Simulation summary

According to DD-RSH-CAM, a Rh_Sb center in orthorhombic antimony selenide [Pnma] (Wyckoff position 4c, coordinated by 5 Se at an average distance of 2.84 Å) (remark: this charge state isn't settled) has a closest rhodium–selenium distance, charge state +2 of 2.42 Å, a displacement of Rh from the lattice site in charge state +2 of 0.40 Å, a closest rhodium–selenium distance, charge state 0 of 2.36 Å, a displacement of Rh from the lattice site in charge state 0 of 0.30 Å, a closest rhodium–selenium distance, charge state -1 of 2.52 Å and a displacement of Rh from the lattice site in charge state -1 of 0.28 Å.